Calculated properties

At the rev-vdW-DF2 level, the CH$_{3}$C_ad → CH$_{3}$_ad + C$_{ad}$ step on the Si-terminated IrSi(011) slab (bulk cell with b < a < c) (remark: this method missed its lab check) shows an activation energy from the adsorbed reactant of 2.13 eV.